First-principles data

Crystal; Symmetry; Method; Remark; Result
AuGaS2 (gold gallium sulfide); R-3m, No. 166; r2SCAN meta-GGA; -; "C13 51.79 GPa; C33 326.4 GPa; C44 10.18 GPa; Poisson's ratio νH in the Hill approximation 0.360"
HgInAlTe4 (mercury indium aluminum telluride); I-4, No. 82; GGA-PBEsol; -; "C13 23.59 GPa; C33 39.65 GPa; C44 22.50 GPa; Poisson's ratio νH in the Hill approximation 0.274; isotropic aggregate VP 2.787 km/s; shear sound speed (polycrystalline) 1.556 km/s"
SrGaPO; P3m1, No. 156; GGA-PBEsol; -; "C13 43.68 GPa; C33 107.8 GPa; C44 37.71 GPa; Poisson's ratio νH in the Hill approximation 0.272; isotropic aggregate VP 5.371 km/s; shear sound speed (polycrystalline) 3.007 km/s"
Sr3AsIBr2; P4/mmm; GGA-PBEsol; -; "C13 8.65 GPa; C33 81.58 GPa; C44 12.85 GPa; Poisson's ratio νH in the Hill approximation 0.247; isotropic aggregate VP 3.661 km/s; shear sound speed (polycrystalline) 2.123 km/s"
MgHgZn2Se4 (magnesium mercury zinc selenide); R3m, No. 160; GGA-PBEsol; -; "C13 37.00 GPa; C33 98.23 GPa; C44 15.76 GPa; Poisson's ratio νH in the Hill approximation 0.345; isotropic aggregate VP 3.791 km/s; shear sound speed (polycrystalline) 1.845 km/s"
NiVF6 (nickel vanadium fluoride); R-3, No. 148; GGA-PBEsol; not the ground state; "C13 24.17 GPa; C33 97.38 GPa; C44 48.26 GPa; largest single-site spin moment (m_max) 1.643 μ_B; Poisson's ratio νH in the Hill approximation 0.067; isotropic aggregate VP 4.313 km/s"
intermetallic NiCuAl2; P-6m2, No. 187; HSE06 hybrid DFT; -; "C13 86.25 GPa; C33 267.2 GPa; C44 79.57 GPa; Poisson's ratio νH in the Hill approximation 0.280; isotropic aggregate VP 6.174 km/s; shear sound speed (polycrystalline) 3.410 km/s"
LiCu2AsS4; I-42m, No. 121; HSE06 hybrid DFT; -; "C13 48.44 GPa; C33 80.84 GPa; C44 38.44 GPa; Poisson's ratio νH in the Hill approximation 0.301; isotropic aggregate VP 5.014 km/s; shear sound speed (polycrystalline) 2.676 km/s"
FeAgO4 (iron silver oxide); I-4, No. 82; GGA-PBEsol; -; "C13 13.73 GPa; C33 16.27 GPa; C44 11.62 GPa; largest single-site spin moment (m_max) 0.705 μ_B; Poisson's ratio νH in the Hill approximation 0.194; isotropic aggregate VP 2.838 km/s"
MgY2HfO6 (magnesium yttrium hafnium oxide); R-3, No. 148; HSEsol; -; "C13 36.50 GPa; C33 134.4 GPa; C44 50.07 GPa; Poisson's ratio νH in the Hill approximation 0.240; isotropic aggregate VP 5.825 km/s; shear sound speed (polycrystalline) 3.407 km/s"
NaTlS; P3m1; N12; -; "C13 5.68 GPa; C33 17.97 GPa; C44 4.27 GPa; Poisson's ratio νH in the Hill approximation 0.266; isotropic aggregate VP 2.013 km/s; shear sound speed (polycrystalline) 1.136 km/s"
intermetallic Hf2PdIn; P4/mmm, No. 123; GGA-PBEsol; -; "C13 110.5 GPa; C33 182.7 GPa; C44 72.66 GPa; isotropically averaged Drude plasma energy 4.544 eV; intraband plasma energy for polarisation parallel to the basal plane 4.496 eV; ωp ∥ c 4.638 eV"